Simulation summary

PBEsol gives Ni6AlS2 (space group I4mm) a calculated band gap of 0.00 eV.
MACE-MPA-0 (machine-learned potential) gives orthorhombic TiIr₂B₄ (space group No. 71) (remark: doubtful: it relaxed to a cell whose proportions differ from the given one's by over 8%) an average volume per atom of 9.6 A^3/atom.
OFR2 gives CaLa2RhO6 (space group R-3) (-0.75% biaxial strain in the (0001) plane) a magnetic moment per atom of 0.10 μ_B/atom.
HSE06+D3 predicts that monoclinic GaBiS (space group No. 12) (biaxial ε_∥ = +0.5%, (100) plane) has a distance from Bi to its farthest first-shell neighbor of 2.973 Å and a strain component in the direction normal to (100) of -0.381 %.